DFT results

r2SCAN ΔSCF predicts that a Bi atom occupying an In lattice site in bixbyite indium(III) oxide (charge 0, on the In site with 6 O at 2.13 to 2.23 Å, atom: Bi with 6 O at 2.25 to 2.36 Å, part of the defect) (remark: such values missed their lab check, which had only other elements; the frozen core may make Bi's shifts too large) has an initial-state term of ΔE$_{B}$(Bi 4f) (reference: Bi on the In site, defect charge +2) of -1.79 eV.